Mg3CdTe4 (space group P-43m), interstitial Au, an ordered alloy / r²SCAN+rVV10 / shortest Au–Mg bond length, q = -1: 2.62 Å